First-principles data

Wulff shape of polar orthorhombic (Pca21) ZrO2, polar axis c, with water at a chemical potential of -1.5 eV from a free molecule's energy at 0 K, built from the faces (001), (010), (011), (100), (101), (110), (111) / r²SCAN+rVV10 (remark: not checked against measurements) / area share of the (101) faces 5 %
Wulff shape of tetragonal (P42/nmc) Hf0.5Zr0.5O2, indexed on the primitive cell, with water at a chemical potential of -1.0 eV from a free molecule's energy at 0 K, built from the faces (001), (100), (101), (110), (112) / r²SCAN+rVV10 (remark: not checked against measurements) / area share of the (101) faces 21 % / area share of the (001) faces 7 % / area share of the (110) faces 30 % / area share of the (100) faces 8 % / area share of the (112) faces 34 %